Simulation summary

NaAl11O17 (P63/mmc) by MS2 => elastic constant C33 273 GPa, elastic constant C44 41.6 GPa, elastic constant C66 104 GPa; vs experiment: C33 = 245 GPa (beta alumina, single crystal, inelastic neutron scattering), C44 = 50 GPa (beta alumina, single crystal, inelastic neutron scattering), C66 = 108 GPa (beta alumina, single crystal, optical interferometry)